| crystal | system | method | remark | stable charge state at the VBM of 4H-SiC [e] | thermodynamically stable charge state with the Fermi level at the 4H-SiC CBM [e] |
|---|---|---|---|---|---|
| interstitial O near the interface of SiO2 on the polar faces of 4H-SiC | 3.1 Å into the amorphous SiO2 from interface 1, the Si face, (0001), of 4H-SiC against SiO2, bonded to 1 O + 1 Si at charge 0, bonded to 2 Si at charge -2 | hybrid DFT (HSE06) | one site in one model; shallow levels aren't counted | 0.00 | -2 |